Calculated properties

## Cs2 I6 Li1 V1 (space group C2/m, monoclinic)
HSE results
sizes of the largest moments within atomic spheres (V): 1.98 μB

## Cl2 F4 K2 Mo1 (space group C2/m, monoclinic)
r2SCAN+U results
energy of formation: -2.55 eV per atom